Calculated properties

Within ωB97M-V/SMD//B3LYP-D4, the aqueous cleavage of the Si-N bond of Si(OPO(OH)2)(OH)2-NHSiH3 (a cluster model of nitride in phosphoric acid) by OH⁻ (associative attack at 1 molar etchant, with 3 more water molecules included explicitly) (remark: this method missed its lab check) is found to have a Gibbs energy of the reactant complex relative to the separated reactants (25 °C) of -91.8 kJ/mol, a Gibbs energy of the first transition state relative to the separated reactants (Si-O forms and H transfer, 25 °C) of -34.1 kJ/mol, a Gibbs energy of the intermediate relative to the separated reactants (adduct, 25 °C) of -92.8 kJ/mol, a Gibbs energy of the second transition state relative to the separated reactants (Si-N breaks, 25 °C) of -77.7 kJ/mol and a Gibbs energy of the product complex relative to the separated reactants (25 °C) of -115.9 kJ/mol. the aqueous cleavage of the Sc-N bond of Sc(OH)2(H2O)-NHSc(OH)2(H2O) (a cluster model of ScN) by water (3 further explicit waters, in pure water, hydrolysis) was studied in LC-ωPBE-D3(BJ)/SMD//B3LYP-D4 (remark: this method missed its lab check; includes the metal's uptake of water; the metal may hold too few waters; forms with a further bridge, which can be much lower, were left out), where its Gibbs energy of the reactant complex relative to the separated reactants (25 °C) equals -59.0 kJ/mol, its Gibbs energy of the transition state relative to the separated reactants (Sc-N breaks and H transfer, 25 °C) equals -6.4 kJ/mol and its Gibbs energy of the product complex relative to the separated reactants (25 °C) equals -104.1 kJ/mol. Within r2SCAN-D4/SMD//B3LYP-D4, Si-Si bond cleavage in Si(SiH₃)₂(OH)-SiH₃ (a cluster model of silicon) by HF in aqueous solution (1 further explicit water, etchant at 1 mol/L, associative path) (remark: this method missed its lab check) is found to have a Gibbs energy of the reactant complex relative to the separated reactants (25 °C) of 16.6 kJ/mol, a Gibbs energy of the first transition state relative to the separated reactants (Si-F forms and H transfer, 25 °C) of 93.9 kJ/mol, a Gibbs energy of the first intermediate relative to the separated reactants (adduct, 25 °C) of 60.2 kJ/mol, a Gibbs energy of the second intermediate relative to the separated reactants (with the bond broken and a new group on the center, 25 °C) of 129.3 kJ/mol, a Gibbs energy of the third transition state relative to the separated reactants (H transfer, 25 °C) of 125.4 kJ/mol and a Gibbs energy of the product complex relative to the separated reactants (25 °C) of -80.6 kJ/mol. Si-Si bond oxidation by peracetic acid in water (Si cluster model Si(SiH₃)(OH)₂-SiH₃) (with 3 extra water molecules treated explicitly, 1 mol L⁻¹ etchant, oxidation via a multistep mechanism) was studied in DLPNO-CCSD(T)/CBS//B3LYP-D4 plus ωB97M-V/SMD solvation (remark: this method missed its lab check), where its Gibbs energy of the reactant complex relative to the separated reactants (25 °C) equals 14.5 kJ/mol, its Gibbs energy of the first transition state relative to the separated reactants (Si-O forms and 3 H transfers, 25 °C) equals 80.5 kJ/mol, its Gibbs energy of the intermediate relative to the separated reactants (adduct, 25 °C) equals 49.8 kJ/mol, its Gibbs energy of the second transition state relative to the separated reactants (2 Si-O bonds form, Si-Si breaks and O-O breaks, 25 °C) equals 70.2 kJ/mol and its Gibbs energy of the product complex relative to the separated reactants (25 °C) equals -541.3 kJ/mol.